DFT results

ωB97X-D3(BJ) predicts that the transition state of the gas-phase ligand exchange RhCl(PF3)2 + SiH2Cl2 → RhH(PF3)2 + SiHCl3 (singlet path, step 2 of 2) has a Si–Cl distance (bond formed in the reaction) of 2.21 Å and a Si-Cl MBO (bond formed on reaction) of 0.78.
PBEsol ΔSCF on r2SCAN+rVV10 geometries predicts that an O atom (bonded to C, and to Hf of the surface) of intact adsorbed HCOOH on fluorinated monoclinic HfO2(-111) surface (18.3 F/nm²) (coverage 0.76 per nm²) (remark: not checked against measurements; the surface is metastable, as it has a lower form; a bond of the surface opens) has an O 1s CLS vs. C-bonded O in gas-phase HCOOH of 0.73 eV.
PBE0-D3(BJ)//ωB97X-D3(BJ) predicts that the gas-phase DEA reaction ZrF4(NH3) + e⁻ → ZrF3(NH3) + F⁻ (remark: not checked against measurements) has a minimum energy thermochemically required for the reaction at 0 K of 3.39 eV.
r2SCAN+rVV10 gives the reaction Ru(EtCp)* + H2 → RuH* + EtCpH on amorphous Si3N4 with 4.3 NH2 and 4.3 NH per nm², carrying the product of N-H* + Ru(EtCp)2 → N-Ru(EtCp)* + EtCpH (1.16 nm² cell) (remark: its edge-sharing tetrahedra may be unusually reactive; one patch of a glass that a learned potential made; the precursor's own reaction is doubtful; the slab has a lower form) a product-state length of the newly formed Ru–H bond of 1.58 Å.
r2SCAN+rVV10 predicts that an O dangling bond (backed by three Hf) with added H near the interface of amorphous HfO2 on monolayer MoS2 (2.0 Å into the amorphous HfO2 from interface 1) (remark: one site in one model; this method missed its lab check) has a d(O-H), q = 0 of 0.973 Å, an oxygen–hydrogen harmonic stretching wavenumber, charge state 0 of 3634 cm^-1, an anharmonic O-H stretch wavenumber, charge state 0 of 3445 cm^-1, a harmonic O–²H stretching frequency, charge state 0 of 2646 cm^-1 and an anharmonic ν(O-D), q = 0 of 2545 cm^-1.
r2SCAN+rVV10 predicts that the reaction Ge2H6(g) + H* → GeH3* + GeH4(g) (exchange with a surface group; the molecule's Ge atom gives one of its own H atoms to the leaving group, and takes the surface's) at a surface Si atom on H-terminated Si(001)-(2×1) under +1.5% biaxial strain (2.44 nm² cell) (remark: not checked against measurements) has a surface reaction barrier from the adsorbed reactant, E_act of 1.63 eV, a transition-state energy relative to the separated reactants of 1.27 eV, a reverse barrier from the adsorbed products of 1.63 eV and an E_a,overall incl. desorption (largest energy increase from any state to a later one) of 1.63 eV.
HSE06 (relaxed in HSE06) predicts that O_i in a-In-Zn-O (In:Zn = 5:1) (at a site where it rests at charge 0 as a peroxide ion, with O bonded to In at 2.19 Å, In at 2.20 Å, In at 2.64 Å, and O bonded to In at 2.13 Å, In at 2.29 Å, Fermi level at the conduction band minimum, against ½O2) (remark: a learned potential made the glass; not checked against measurements, and a related check on crystals missed; one site in one model) has an E_f (q = -1) of 0.79 eV and an E_f (q = -2) of 0.19 eV.
r2SCAN+rVV10//rev-vdW-DF2 predicts that the BH2F adsorbate on Rh(111) (remark: the same calculation in rev-vdW-DF2 missed its lab check; some starts fell apart, so it may be short-lived; the slab's lower magnetic state isn't used) has an adsorption energy, with more negative values meaning stronger binding of -0.13 eV and a ΔE_form with BH3, HF and H2 gases as the energy reference of -1.56 eV.